Compound  Symmetry  System  Theory  Result
Rb4Au7Sn2  R-3m  +2.25% biaxial strain in the (11-20) plane  DFT (PBE)  density of states within about 0.4 eV of the Fermi level 0.264 states/eV per atom; energy relative to the unstrained cell 4.420 meV/atom; mean in-plane stress, positive in tension 0.954 GPa
In2Ga2SSe3  P3m1  -2% isotropic strain within the (0001) plane  r²SCAN+D3(BJ)  strain normal to the (0001) plane 1.345 %